Computed values

We ran SevenNet-0 (machine-learned potential) on Mg2YPd2 [I4/mmm] and found that its E_f is -0.66 eV per atom.
We ran GGA-PBEsol on Zr2Cd3 [P4/nmm, #129] and found that its E_f is -0.15 eV per atom.
When InGaSeTe [P3m1, #156] is calculated with r2SCAN+D4+SOC, the E_f is -0.50 eV per atom.
When Sr2Mg5Ga3 [Amm2] is calculated with optB86b-vdW (remark: doubtful: it includes the strain energy of another functional's geometry), the E_f is -0.27 eV per atom.
When In2Se2S [Cm, #8] is calculated with rev-vdW-DF2, the E_f is -0.55 eV per atom.
When CdB2SiO6 [R-3, #148] is calculated with MACE-MPA-0 (machine-learned potential), the E_f is -2.39 eV per atom.
We ran PET-MAD-S 1.6 (machine-learned potential) on K5H3F2 [C2/m, #12] and found that its E_f is -1.36 eV per atom.
When Ba4AsSe2Cl [P2/m, #10] is calculated with r²SCAN, the E_f is -2.18 eV per atom.
We ran MACE-MPA-0 (machine-learned potential) on Ni2AgIn3 [Cmmm, #65] and found that its E_f is -0.10 eV per atom.
When W2Al2S3O5 [P1, #1] is calculated with DFT-LDA (remark: doubtful: it includes the strain energy of another functional's geometry), the E_f is -1.83 eV per atom.
We ran WC on K3Y2LuTe6 [C2/m, #12] (remark: doubtful: it includes the strain energy of another functional's geometry) and found that its E_f is -1.37 eV per atom.
When Sr2LaNbO6 [I4/m, #87] is calculated with HSE, the E_f is -3.13 eV per atom.
We ran rSCAN on Cu2GaBiO6 [R3, #146] (remark: doubtful: it includes the strain energy of another functional's geometry) and found that its E_f is -1.07 eV per atom.
When Pd5Pt [Cmmm] is calculated with SevenNet-0 (machine-learned potential), the E_f is -0.01 eV per atom.
When CaAlF6 [Fm-3m, #225] is calculated with TPSS, the E_f is -3.20 eV per atom.
When ScPS [P4/nmm] is calculated with r²SCAN, the E_f is -1.58 eV per atom.